Si(100)-(2×1), with one H on each dimer atom versus amorphous SiO2 with 4.1 OH per nm², initial uptake of PCl3 with no inhibitor, precursor at 10 Pa | transition-state theory on rev-vdW-DF2//r2SCAN+rVV10 (no better than guessing on published processes) (remark: this method missed its lab check on sticking probabilities; first steps on ideal surfaces, not a film's selectivity; one patch of a glass that a learned potential made; the limits are for a further step that takes 1 s or no time; the slab has a lower form; this approach missed its lab check on selectivity) | lower bound of the common logarithm of the H-terminated Si to SiO$_{2}$ uptake-rate ratio at T = 400 °C -3.7 | lower bound of the common logarithm of the H-terminated Si to SiO$_{2}$ uptake-rate ratio at T = 500 °C -3.4 | lower bound of the common logarithm of the H-terminated Si to SiO$_{2}$ uptake-rate ratio at T = 600 °C -4.1 | high end of the range of log10(rate of uptake on Si with H termination / rate on SiO$_{2}$) at 400 °C 0.0 | high end of the range of log10(rate of uptake on Si with H termination / rate on SiO$_{2}$) at 500 °C 0.0 | high end of the range of log10(rate of uptake on Si with H termination / rate on SiO$_{2}$) at 600 °C 0.1